* 4H-SiC, tantalum on the carbon site, 4H, C k site, +3 charge state, off-center Ta, resembling a vacancy–interstitial pair: HSE06 (remark: from a small supercell, whose images affect the defect strongly) 3rd shortest Ta–Si distance, counting neighbors of Ta and of its unrelaxed position 2.35 Å, radial force constant for the 3rd shortest Ta–Si contact (counting Si atoms neighbouring Ta or its unrelaxed site) 18.1 eV/Å², Ta–Si distance (4th nearest Si among the neighbors of Ta and of its original site) 3.10 Å, stretching constant k(Ta–Si) for the 4th nearest Si among atoms neighboring Ta or its starting site 0.6 eV/Å²